- Ge2MgNi9 [P4/mmm]: r²SCAN electron occupation of the 3d subshell per nickel atom 8.9, occupied Ni 3d band center relative to the Fermi level -1.98 eV, electron occupation of the 4s subshell per germanium atom 1.5, occupied Ge 4s band center relative to the Fermi level -9.74 eV, electron occupation of the 4p subshell per germanium atom 3.1, occupied Ge 4p band center relative to the Fermi level -4.96 eV